At the HSE06 level, the Si_B–C_N pair in c-BN (charge +1, spin 1/2, about C3v symmetry, nucleus: N with 4 B at 1.56 Å, 4.95 Å from the atom with the most spin, mean of 3 alike) (remark: probably depends on the cell's size) shows a principal ¹⁴N hyperfine value (smallest in size) of 0.01 MHz, a principal ¹⁴N hyperfine value (middle in size) of 0.02 MHz, a principal ¹⁴N hyperfine value (largest in size) of 2.90 MHz and a core-polarization part of the isotropic ¹⁴N hyperfine coupling of -0.93 MHz.
At the HSE06 level, the Zn_Al–Be_Al pair in aluminum nitride AlN (charge -1, spin 1/2, about Cs symmetry, nucleus: N with 4 Al at 1.88 to 1.90 Å, 2.92 Å from the atom with the most spin, mean of 2 alike) shows a principal ¹⁴N hyperfine value (smallest in size) of 0.48 MHz, a principal ¹⁴N hyperfine value (middle in size) of 0.52 MHz, a principal ¹⁴N hyperfine value (largest in size) of 5.82 MHz and a core-polarization part of the isotropic ¹⁴N hyperfine coupling of -1.62 MHz.